{"compound": "ScRbO₂", "space_group": "R3̄m, No. 166", "method": "rSCAN", "computed direct band gap [eV]": 1.653}